## polar orthorhombic (Pca21) HfO2 with Y on 6.25% of the cation sites and compensating vacancies on 1.56% of the O sites, ε = +2% (biaxial), (111) film, Hf30Y2O63 SQS supercell, uniform P reversal, spacer and polar layers trading places
r²SCAN results
remark: not checked against measurements
reaction energy of polarization switching, E_final − E_initial, without dopant rearrangement: 8.0 meV per formula unit
c-axis spontaneous polarization, half the polarization change on switching: 40.3 μC/cm2

## polar o-ZrO2 with 6.25% of the cations replaced by Ce, (001)-oriented film at +3% epitaxial strain, biaxial, one Zr30Ce2O64 special quasirandom structure, uniform switching through the t-phase
PBEsol results
remark: not checked against measurements; the tetragonal structure is no minimum here, so the path may pass by others
reaction energy of polarization switching, E_final − E_initial, without dopant rearrangement: 2.5 meV per formula unit
c-axis spontaneous polarization, half the polarization change on switching: 38.9 μC/cm2